DFT results

DFT-r2SCAN run on PuIn₄ (space group Imma) finished: energy of formation = -0.32 eV per atom
r²SCAN+U run on cubic zirconium vanadate (space group Pa3̄) finished: energy of formation = -2.79 eV per atom
r²SCAN+rVV10 run on K₂AgVSe₄ (space group Fddd) finished: energy of formation = -0.99 eV per atom
DFT-r2SCAN run on Tc3FeGa4 (space group P4/mmm) finished: energy of formation = -0.03 eV per atom